DFT results

TASK predicts that SrHN (I4mm) (remark: doubtful) has a hole conductivity effective mass (directional harmonic mean) of 0.997 mₑ.